Simulation summary

With PBEsol, we obtain for CsCaCO3F [P-6m2] a lowest optical phonon at the zone centre (negative if imaginary) of -107.6 cm⁻¹, a mean electronic relative permittivity of 2.703, a long-wavelength refractive index (mean over directions) of 1.644 and a birefringence (extraordinary less ordinary index) of -0.119.
With PET-OMAD-S+D3(BJ) (machine-learned potential), we obtain for InGa<sub>4</sub>P<sub>3</sub>Sb<sub>2</sub> [#160] (+3% (0001) biaxial strain) a lowest optical phonon at the zone centre (negative if imaginary) of 32.60 cm⁻¹.
With r2SCAN, we obtain for Ba<sub>2</sub>CuSe<sub>3</sub> [#71] a lowest optical phonon at the zone centre (negative if imaginary) of 52.11 cm⁻¹.
Calculations on Na<sub>2</sub>MgSiSe<sub>4</sub> [#121] with LDA+SOC yield a lowest optical phonon at the zone centre (negative if imaginary) of 77.92 cm⁻¹.